First-principles data

LiRh intermetallic in Pnma by r2SCAN+rVV10 → energy of formation -0.02 eV per atom
Sr3Cu3Zn intermetallic in R3m by r2SCAN meta-GGA → theoretical band gap 0.00 eV
CsBOF2 in Cmc2_1 by r2SCAN meta-GGA → density 3.91 g/cm³, energy above competing phases 35 meV/atom, cohesive energy 5.25 eV/atom
Sr2TaN3 in Cmc21 by DD-r2SCANH with spin-orbit coupling → excess of the least direct gap over the band gap by DD-r2SCANH 0.04 eV